At the r2SCAN+rVV10 level, a surface Zn atom (bonded to 4 O, and to N of the adsorbate; 0.7 Å below the adsorbate-free surface's top heavy atom) beside the adsorbed product of the step O-H* + Sn(NMe2)4 → O-Sn(NMe2)3* + HNMe2 on hydroxylated wurtzite ZnO(0001), with 5.6 bridging OH per nm² (coverage 0.92 per nm²) (remark: the slab has an unscreened polarization field; the product may have lower forms) shows a shortest Zn–O bond length of 2.10 Å, a longest Zn–O bond length of 2.27 Å and a Zn–N(ads) bond length of 2.28 Å.